r2SCANh run on LaGaTe₂ (space group P2₁/m) finished: net magnetization = 0.00 Bohr magnetons per atom
r²SCAN run on Mo2SeS3 (space group P3m1) finished: optical dielectric constant calculated with r2SCAN = 12.11
r2SCAN+rVV10 run on BaRh₂Zn₃ (space group Cmcm) finished: B_0 = 89 GPa
r²SCAN run on CaSmGa (space group P6₃/mmc), (112̄2) slab finished: electron work function = 2.72 eV
the study of a defect (r2SCAN, against HSE06's band edges) run on La3BiO6 (space group R-3), interstitial P finished: E_form (mid-gap Fermi level, growth conditions favoring the defect) = 6.49 eV, interstitial formation energy at mid-gap (elemental reference) = 1.42 eV
RPBE run on Rh6Sn4B (space group P63/mmc) (remark: −1.59 eV on another face) finished: RPBE E_ad(CO) = -1.793 eV
r²SCAN run on Ca₂MnTaO₆ (space group P1̄) finished: B_0 = 164 GPa
r²SCAN run on CoAl₇Si₈O₂₈ (space group P1), (11̄1) slab finished: surface energy γ = 1.09 J m⁻²